DFT results

Sc-Cu-Ga compound Sc2Cu2Ga (space group P4/mbm)
functional: r2SCAN
size of the Cu NMR quadrupolar coupling C_Q: 17.9 MHz
highest pure quadrupole resonance frequency of copper: 9.88 MHz
EFG tensor eigenvalue V_zz for Ga: 6.18 ×10²¹ V/m²
η of the EFG at Ga: 0.00
size of the Ga NMR quadrupolar coupling C_Q: 25.5 MHz
highest pure quadrupole resonance frequency of gallium: 12.8 MHz

cerium manganese aluminum sulfide (Ce3MnAlS7) (space group P6_3)
functional: HSE06
calculated bandgap: 3.04 eV

Sc4Pd2Ag (space group R-3m)
functional: r2SCAN
interband ε_2 at 0.5 eV: 89
interband ε_2 at 0.75 eV: 53
interband ε_2 at 1 eV: 29
interband ε_2 at 1.25 eV: 18
interband ε_2 at 1.5 eV: 11
interband ε_2 at 2 eV: 9.4

Y8CP3Se3 (space group R-3m)
functional: r2SCAN
Drude plasma frequency: 3.10 eV
root-mean-square Fermi velocity: 4.65 ×10⁵ m/s
λ × ρ_0: 26.2 ×10⁻¹⁶ Ω m²
lowest plasma frequency ω_p: 2.47 eV
largest principal value of ω_p: 3.37 eV
ρλ along the most favorable axis: 22.4 ×10⁻¹⁶ Ω m²

Ca2Pd4P3 (space group I-4m2)
functional: r2SCAN
volume-normalised absorption cross-section of a small spherical particle in water over 400–700 nm: 21 μm²/μm³
volume-normalised absorption cross-section of a small spherical particle in water over 700–1350 nm: 7.4 μm²/μm³

InMg2PN4 (space group Pmn2_1)
functional: HSE06
calculated smallest direct gap: 3.24 eV
calculated E_gap with SO coupling: 3.21 eV

Ba-Au-Ga compound Ba3Au2Ga4 (space group C2/m)
functional: r2SCAN
free-carrier plasma energy without interband screening: 3.28 eV
lowest unscreened intraband plasma energy over electric-field directions: 1.51 eV
energy of the lowest plasmon mode: 9.64 eV
LSPR quality factor −ε′/ε″ (λ = 633 nm): 0.55
percentage of solar radiation absorbed by an opaque slab: 45 %
daylight transmission at 10 nm thickness: 44 %

palladium tin phosphide (PdSnP) (space group P2_1/c)
functional: r2SCAN
calculated E_gap with SO coupling: 0.00 eV

Zr-Rh-Ir compound ZrRhIr (space group P6_3/mmc)
functional: r2SCAN
number of electrons in occupied 4d states per Zr atom: 2.9
occupied Zr 4d band centre relative to E_F: -3.15 eV
number of electrons in occupied 4d states per Rh atom: 8.3
occupied Rh 4d band centre relative to E_F: -2.91 eV
number of electrons in occupied 5d states per Ir atom: 8.0
occupied Ir 5d band centre relative to E_F: -2.93 eV

Mg2PoS (space group I-42d)
functional: r2SCAN+rVV10
d_NN(Mg–S): 2.47 Å
d_NN(Mg–Po): 2.85 Å

thallium manganese gold chloride (TlMnAuCl6) (space group C2)
functional: r2SCAN+U+rVV10
electron effective mass m_e* at 5° to [101]: 1.2 m₀
effective electron mass in the b direction: 1.9 m₀
electron effective mass m_e* at 5° to [10−1]: 12 m₀

rubidium nickel oxide (Rb8Ni3O8) (space group C2/m)
functional: HSE06
calculated smallest direct gap: 2.72 eV

ordered Sn0.25Ge0.75Te (space group Pmn2_1)
functional: GW (G₀W₀@r2SCAN)
calculated smallest direct gap: 0.83 eV
Z_VBM: 0.75
quasiparticle residue at the bottom of the conduction band: 0.75
calculated E_gap with SO coupling: 0.76 eV
calculated minimum vertical band gap in the presence of SOC: 0.76 eV

MnNa2P5O15 (space group P2_1/m)
functional: r2SCAN+U
size of the Mn NMR quadrupolar coupling C_Q: 31.2 MHz
highest pure quadrupole resonance frequency of manganese: 9.26 MHz

HfCuGa (space group P63/mmc)
functional: r2SCAN
L* (CIELAB colour): 72
a* value: 5
yellowness (b*): 7
C*: 8

potassium samarium holmium telluride (K3Sm2HoTe6) (space group C2/m)
functional: r2SCAN+rVV10
m*_h,b: 0.38 m₀
m_h* along a: 0.38 m₀
hole effective mass perpendicular to the ab plane: 2.1 m₀

yttrium scandium silicide (Y2ScSi2) (space group P4/mbm)
functional: r2SCAN
EFG tensor eigenvalue V_zz for Si: 2.87 ×10²¹ V/m²
η of the EFG at Si: 0.02

Nb2RuB2 (space group P4/mnc)
functional: r2SCAN
avg. Bader vol. (Nb): 11.9 Å3
avg. Bader vol. (Ru): 15.8 Å3
avg. Bader vol. (B): 9.8 Å3

Cu-Au-Zn compound CuAu2Zn6 (space group C2/m)
functional: r2SCAN
mean atomic volume: 14.4 Å3/atom

Ti-Ta-Pt compound TiTa2Pt (space group P4_2/mmc)
functional: r2SCAN
volume-normalised absorption cross-section of a small spherical particle in water over 400–700 nm: 11 μm²/μm³
volume-normalised absorption cross-section of a small spherical particle in water over 700–1350 nm: 2.8 μm²/μm³

barium tin nitride (Ba7Sn3N2) (space group Cmmm)
functional: r2SCAN
real part of the dielectric constant at a wavelength of 633 nm: 6.0
ε″(633 nm): 12

ordered Ba0.75Sr0.25O (space group Pm-3m)
functional: r2SCAN
stiffness coefficient c11: 140 GPa
stiffness coefficient c12: 48.5 GPa
stiffness coefficient c44: 38.0 GPa

Pd2HfSn (space group Pmmn)
functional: HSE06
calculated bandgap: 0.00 eV

Zr-Mn-Au compound Zr3Mn2Au (space group P4/mmm)
functional: r2SCAN
mean Bader charge on zirconium atoms: 1.01 e
mean Bader charge on manganese atoms: -0.80 e
mean Bader charge on gold atoms: -1.42 e